GFN1-xTB (tight binding) run on wurtzite beryllium selenide (P6₃mc, no. 186) finished: elastic Debye temperature = 513.2 K
GGA-PBE run on Li4PbSe2I2 (P4/mmm) finished: elastic Debye temperature = 178.8 K
SevenNet-l3i5 (machine-learned potential) run on Sn₂Si₂CGe₃ (Cmm2, no. 35) finished: elastic Debye temperature = 270.4 K
GGA-PBE run on W₂SiC (P4/mmm, no. 123) finished: elastic Debye temperature = 346.1 K
PET-MAD-S 1.6 (machine-learned potential) run on In6P5As (C222) finished: elastic Debye temperature = 272.2 K
GGA-PBE run on HgSiNBi (P3m1, no. 156) finished: elastic Debye temperature = 159.6 K
GGA-PBEsol run on ordered Ga₀.₅Al₀.₅P (P3m1, no. 156) finished: elastic Debye temperature = 465.4 K
r²SCAN run on Al₃PAsSb (P3m1, no. 156) finished: elastic Debye temperature = 392.2 K
GGA-PBE run on YSc₃InN₅ (R3m, no. 160) finished: elastic Debye temperature = 661.7 K
SevenNet-l3i5 (machine-learned potential) run on MnFePtPd (Pmmm, no. 47) finished: elastic Debye temperature = 269.0 K
PET-OMat-S (machine-learned potential) run on SnGe₃Si₂N₈ (Imm2, no. 44) finished: elastic Debye temperature = 790.5 K
PET-OMAD-S (machine-learned potential) run on ordered In₀.₈Al₀.₂Sb (Imm2, no. 44) finished: elastic Debye temperature = 202.3 K
EAM (force field) run on CoCu (R-3m, no. 166) finished: elastic Debye temperature = 387.3 K
revPBE run on bcc Fe (Im-3m) finished: elastic Debye temperature = 453.1 K; vs measured: Debye temperature 453 K (calorimetric, fitted to heat capacity curve)
LDA run on ordered Si₀.₅Ge₀.₅ (P-6m2, no. 187) finished: elastic Debye temperature = 452.0 K
LDA run on K2AgBr3 (P-3m1) finished: elastic Debye temperature = 172.2 K
SevenNet-l3i5 (machine-learned potential) run on Ga₅AlN₆ (Cm, no. 8) finished: elastic Debye temperature = 616.3 K
GGA-PBEsol run on hafnium germanate (HfGeO₄) (P-42₁m, no. 113) finished: elastic Debye temperature = 567.3 K
GGA-PBE run on K2Au2GeSe4 (Fddd) finished: elastic Debye temperature = 120.3 K
r²SCAN run on tin (Sn) (P6₃/mmc, no. 194) finished: elastic Debye temperature = 215.6 K; vs measured: Sn (tetragonal, I41/amd): Debye temperature 195 K (approximate)
GGA-PBE run on ErS (Fm-3m) (remark: not the ground state) finished: elastic Debye temperature = 311.8 K
GGA-PBEsol run on zinc silicon nitride (ZnSiN₂) (P3m1, no. 156) finished: elastic Debye temperature = 671.4 K
r²SCAN run on Ti2N2O (Cmc21) finished: elastic Debye temperature = 436.1 K
PET-OMAD-S (machine-learned potential) run on ScInAlN₃ (P-3m1, no. 164), ordered P-3m1 structure with 17% unlike-atom pairs finished: elastic Debye temperature = 701.1 K